{"formula": "NbAs", "sg": "I4_1md", "case": "-1% biaxial strain parallel to (110)", "xc": "CHGNet 0.3.0 (machine-learned potential)", "lowest optical phonon at the zone centre (negative if imaginary) [cm⁻¹]": 77.87}
{"formula": "VTaCN", "sg": "P31m", "xc": "PET-OMat-S (machine-learned potential)", "lowest optical phonon at the zone centre (negative if imaginary) [cm⁻¹]": 137.2}